Simulation summary

When Ti3Hf2C2N3 (Imm2, #44) (under biaxial strain of +2% in the (001) plane) is calculated with r2SCAN (remark: doubtful), the strain energy per atom is 15.22 meV atom⁻¹.

We ran PET-OMAD-S (machine-learned potential) on PtNiSi2 (Pm, #6) (shear strain of +3% between the [100] and [010] directions) and found that its strain energy per atom is 3.336 meV atom⁻¹ and its σ_shear is 2.637 GPa.

When h-boron nitride (uniaxially strained by +1.5% along [1-100]) is calculated with GFN1-xTB (tight binding), the strain energy per atom is 4.894 meV atom⁻¹ and the tension-positive uniaxial stress is 11.32 GPa.

We ran LDA on TlSe-type InGaSe2 ((110) in-plane biaxial strain of +1.5%, no out-of-plane cell relaxation) and found that its strain energy per atom is 3.174 meV atom⁻¹ and its average in-plane stress (σ_xx + σ_yy)/2 (tensile > 0) is 1.366 GPa.

When In4Ga2P3As3 (Cm, #8) (shear strain of +1.8% between the [001] and [010] directions) is calculated with PET-OMat-S (machine-learned potential), the strain energy per atom is 0.578 meV atom⁻¹ and the σ_shear is 0.383 GPa.

When tetragonal PbTiO3 (P4mm) (+0.5% biaxial strain in the (001) plane) is calculated with PET-MAD-S 1.6 (machine-learned potential) (remark: doubtful: it relaxed to a cell whose proportions differ from the given one's by over 8%), the strain energy per atom is 0.289 meV atom⁻¹ and the average in-plane stress (σ_xx + σ_yy)/2 (tensile > 0) is 0.718 GPa.

When YScInN3 (P3m1) (+3% biaxial strain in the (0001) plane, other dimensions held) is calculated with PBE, the strain energy per atom is 29.37 meV atom⁻¹ and the average in-plane stress (σ_xx + σ_yy)/2 (tensile > 0) is 11.21 GPa.

We ran PET-OMat-S+D3(BJ) (machine-learned potential) on W4Se7Te (Pm, #6) (under biaxial strain of +1.6% in the (001) plane) and found that its strain energy per atom is 6.621 meV atom⁻¹ and its average in-plane stress (σ_xx + σ_yy)/2 (tensile > 0) is 3.159 GPa.

We ran r2SCAN on In2AlAsSb2 (P3m1, #156) (under biaxial strain of +2% in the (0001) plane) and found that its strain energy per atom is 7.999 meV atom⁻¹ and its average in-plane stress (σ_xx + σ_yy)/2 (tensile > 0) is 2.005 GPa.

We ran rev-vdW-DF2 on SnSiO4 (Cmmm) (+0.75% biaxial strain in the (001) plane) and found that its strain energy per atom is 1.356 meV atom⁻¹ and its average in-plane stress (σ_xx + σ_yy)/2 (tensile > 0) is 2.787 GPa.

When trigonal Te (P3121) (+4.5% shear strain between [1-100] and [0001]) is calculated with PET-OMAD-S+D3(BJ) (machine-learned potential) (remark: doubtful: it relaxed to a cell whose proportions differ from the given one's by over 8%), the strain energy per atom is 5.025 meV atom⁻¹ and the σ_shear is 1.295 GPa.

We ran MACE-MPA-0 (machine-learned potential) on WSiC2 (P6_3mc, #186) (uniaxial ε_[0001] = -4.5%, ε_⊥ = 0) and found that its strain energy per atom is 18.63 meV atom⁻¹ and its tension-positive uniaxial stress is -12.25 GPa.